DFT results

We ran r2SCAN on an O atom (bonded to 1 In and 2 Ga; 3.97 Å from the defect) at an O vacancy with one H 2.3 Å away (charge -1; as H on metal; the missing O was bonded to 1 In and 3 Ga; the metals nearest to the vacant site are Ga at 1.6 Å, Ga at 1.7 Å, Ga at 2.3 Å, In at 2.7 Å and Ga at 3.3 Å) in amorphous In-Ga oxide (In:Ga = 1:2) (remark: not checked against measurements; a learned potential made the glass; metals trap two of the electrons, and in HSE06 such forms are almost never as stable as charge +1; without the cell's charged background, about 0.2 eV higher per unit of positive charge; with the core hole its sign may differ) and found that its O 1s binding energy shift without final-state effects, relative to the O average in the defect-free film is -1.13 eV and its ΔE$_{B}$(O 1s, initial state) with respect to the same site in the defect-free cell is -0.27 eV.

When an O atom (bonded to 3 In and 1 Zn; 3.06 Å from the defect) at an O vacancy (charge 0; the missing O was bonded to 2 In and 1 Zn; nearest metals In at 1.2 Å, In at 2.1 Å, Zn at 2.2 Å, Zn at 3.1 Å and In at 3.4 Å) in amorphous indium zinc oxide with an atomic In:Zn ratio of 5:1 is calculated with r2SCAN (remark: not checked against measurements; a learned potential made the glass; with the core hole its sign may differ), the O 1s binding energy shift without final-state effects, relative to the O average in the defect-free film is 0.50 eV and the ΔE$_{B}$(O 1s, initial state) with respect to the same site in the defect-free cell is 0.15 eV.

We ran r2SCAN on an O atom (bonded to 3 Zn; to 4 Zn without the defect; 2.52 Å from the defect) at an O vacancy (charge +2; the missing O was bonded to 1 In and 2 Zn; nearest metals In at 2.1 Å, Zn at 2.3 Å, Zn at 2.4 Å, Zn at 3.1 Å and Zn at 3.1 Å) in amorphous indium zinc oxide with an atomic In:Zn ratio of 1:5 (remark: not checked against measurements; a learned potential made the glass; without the cell's charged background, about 0.2 eV higher per unit of positive charge; with the core hole its sign may differ) and found that its O 1s binding energy shift without final-state effects, relative to the O average in the defect-free film is -0.65 eV and its ΔE$_{B}$(O 1s, initial state) with respect to the same site in the defect-free cell is -0.33 eV.

When an O vacancy holding one H (charge +1) in amorphous In-Ga-Zn oxide (In:Ga:Zn = 2:1:3) is calculated with r2SCAN (remark: not checked against measurements; a learned potential made the glass; without the cell's charged background, about 0.2 eV higher per unit of positive charge; with the core hole its sign may differ; some sites include a lasting rearrangement of the glass), the site-averaged initial-state chemical shift of the O 1s binding energy (mean for neighbouring O atoms up to 4 Å from the defect, relative to their own defect-free values, 21 defect sites) is 0.12 eV, the initial-state chemical shift of the O 1s binding energy (average for neighbouring O atoms up to 4 Å from the defect, relative to their own defect-free values, lower end of the range over 21 sites) is -0.03 eV and the initial-state O 1s core-electron binding energy shift (ΔCEBE) from the same atoms in the defect-free host, averaged over O within 4 Å of the defect, maximum of 21 sites sampled is 0.24 eV.

When an O atom (bonded to 2 Ga and 1 Zn; 3.87 Å from the defect) at an O vacancy holding two H (charge +2; as one H on metal and a hydroxyl; the missing O was bonded to 1 In, 1 Ga and 1 Zn; nearest metals Ga at 2.1 Å, Zn at 2.2 Å, In at 2.7 Å, Ga at 2.8 Å and Zn at 3.1 Å) in a-In–Ga–Zn–O with cation ratio In:Ga:Zn = 1:4:1 is calculated with r2SCAN (remark: not checked against measurements; a learned potential made the glass; without the cell's charged background, about 0.2 eV higher per unit of positive charge; with the core hole its sign may differ), the O 1s binding energy shift without final-state effects, relative to the O average in the defect-free film is 0.53 eV and the ΔE$_{B}$(O 1s, initial state) with respect to the same site in the defect-free cell is 0.11 eV.

When an O atom (bonded to 3 Ga and 1 Zn; 3.02 Å from the defect) at an O vacancy (charge 0; the missing O was bonded to 3 Ga; nearest metals Ga at 1.5 Å, Ga at 1.9 Å, Ga at 2.2 Å, Ga at 3.1 Å and Zn at 3.4 Å) in amorphous gallium zinc oxide with an atomic Ga:Zn ratio of 2:1 is calculated with r2SCAN (remark: not checked against measurements; a learned potential made the glass; includes a lasting rearrangement of the glass; with the core hole its sign may differ), the O 1s binding energy shift without final-state effects, relative to the O average in the defect-free film is -0.25 eV and the ΔE$_{B}$(O 1s, initial state) with respect to the same site in the defect-free cell is -0.17 eV.

We ran r2SCAN on an O atom (bonded to 3 In and 1 Zn; 2.84 Å from the defect) at interstitial H (charge -1; as H on metal; nearest metals Zn at 1.6 Å, Zn at 1.6 Å, In at 2.9 Å, In at 2.9 Å and In at 3.2 Å) in amorphous indium zinc oxide with an atomic In:Zn ratio of 1:1 (remark: not checked against measurements; a learned potential made the glass; usually not the lowest form at this charge; includes a lasting rearrangement of the glass; without the cell's charged background, about 0.2 eV higher per unit of positive charge; with the core hole its sign may differ) and found that its O 1s binding energy shift without final-state effects, relative to the O average in the defect-free film is 0.08 eV and its ΔE$_{B}$(O 1s, initial state) with respect to the same site in the defect-free cell is -0.08 eV.

We ran r2SCAN on an O atom (bonded to 3 In; to 4 In without the defect; 2.52 Å from the defect) at interstitial H (charge -1; as H on metal; nearest metals In at 1.8 Å, In at 1.9 Å, In at 2.9 Å, In at 3.0 Å and Ga at 3.7 Å) in amorphous indium gallium oxide with an atomic In:Ga ratio of 2:1 (remark: not checked against measurements; a learned potential made the glass; usually not the lowest form at this charge; without the cell's charged background, about 0.2 eV higher per unit of positive charge; with the core hole its sign may differ) and found that its O 1s binding energy shift without final-state effects, relative to the O average in the defect-free film is -0.73 eV and its ΔE$_{B}$(O 1s, initial state) with respect to the same site in the defect-free cell is -0.35 eV.